DFT results

With r2SCAN meta-GGA, we obtain for tetragonal LaOF (P4/nmm, #129) an energy separation ΔE to the next valence band of 0.45 eV.
Calculations on C12H8BrFO (Cc, #9) with r2SCAN+rVV10 yield an energy separation ΔE to the next valence band of 0.00 eV.